rearranged form of bare monoclinic HfO2(001), then modified (added HCl: 0.9 per nm²), recoil ejection of HfCl from the surface, kick along the outward normal to the group HfCl as a whole with ligands that it shared with its neighbours, which has 5 Hf-O and 1 Cl-Hf bonds to the surface and whose Hf lies 1.97 Å below the highest atom, 1.06 nm² cell at 0 K, one trajectory after a recoil of 18.75 eV, the departing fragment being the kicked atoms with any ligands that hung on them, less any that have broken away by r2SCAN molecular dynamics -> E<sub>kin</sub>,n of the outgoing fragment at 112.3 fs 5.22 eV, E<sub>kin</sub>,n of the outgoing fragment at 137.8 fs 3.54 eV, E<sub>kin</sub>,n of the outgoing fragment at 166.3 fs 2.77 eV, E<sub>kin</sub>,n of the outgoing fragment at 200.8 fs 2.07 eV, E<sub>kin</sub>,n of the outgoing fragment at 239.8 fs 1.39 eV